Calculated properties

formula; case; theory; remark; result
amorphous In-Ga oxide (In:Ga = 1:2); "O atom (bonded to 3 In and 1 Ga; 3.48 Å from the defect) at an O vacancy with one H 2.7 Å away (charge -1; as H on metal; the missing O was bonded to 1 In and 2 Ga; the metals nearest to the vacant site are Ga at 0.8 Å, In at 2.3 Å, Ga at 2.8 Å, Ga at 3.2 Å and Ga at 3.5 Å)"; DFT-r2SCAN; "such values missed their lab check; a learned potential made the glass; metals trap two of the electrons, and in HSE06 such forms are almost never as stable as charge +1"; "¹⁷O NMR quadrupolar coupling parameter C_Q 2.13 MHz; ηQ 0.56"
amorphous oxide of In and Ga in the atomic ratio 1:5; O atom (bonded to 3 Ga at 1.83 to 1.87 Å), defect-free quenched configuration #8; r²SCAN with semicore states; "such values missed their lab check; a learned potential made the glass"; ¹⁷O NMR quadrupolar coupling parameter C_Q 5.59 MHz
amorphous oxide of Ga and Zn in the atomic ratio 5:1; "O atom (bonded to 3 Ga; 2.74 Å from the defect) at interstitial H (charge +1; as a hydroxyl; nearest metals Ga at 2.3 Å, Zn at 2.4 Å, Zn at 2.8 Å, Ga at 3.0 Å and Ga at 3.3 Å)"; DFT-r2SCAN; "such values missed their lab check; a learned potential made the glass"; "¹⁷O NMR quadrupolar coupling parameter C_Q 4.93 MHz; ηQ 0.62"